[HSE06 on r2SCAN geometries] low-density a-InGaZnO₄ (ρ = 5.24 g/cm³), O atom (neighbours Ga at 1.83 Å (which has 4 O), In at 1.99 Å (4 O), Zn at 2.04 Å (4 O); 2.85 Å from the defect) at an O vacancy (charge 0; the missing O was bonded to 2 In and 1 Zn; nearest metals In at 1.8 Å, Zn at 2.1 Å, In at 2.5 Å, Ga at 3.1 Å and Ga at 3.6 Å) (remark: such values missed their lab check; a learned potential made the glass): ¹⁷O quadrupole coupling C_Q (eQV_zz/h) = 5.38 MHz, EFG asymmetry parameter η = 0.84